First-principles data

r²SCAN predicts that an Au2Ba(10-11) slab (P6/mmm) has an E_ad (intact N2, r2SCAN) of -0.15 eV. r²SCAN predicts that the (211) surface of Hf2TaSi2 (P4/mbm) has an E_ad (intact N2, r2SCAN) of -2.24 eV. r²SCAN gives a CoGeAs(100) slab (P2_1/c) an E_ad (intact N2, r2SCAN) of -0.65 eV. r²SCAN predicts that a Th4GeSb3(10-1) slab (P2/c) has an E_ad (intact N2, r2SCAN) of -1.18 eV. r²SCAN predicts that the (131) surface of ReGa2 (Fddd) has an E_ad (intact N2, r2SCAN) of -0.83 eV. r²SCAN predicts that a Sc3CO2(131) slab (C2/m) has an E_ad (intact N2, r2SCAN) of -0.44 eV.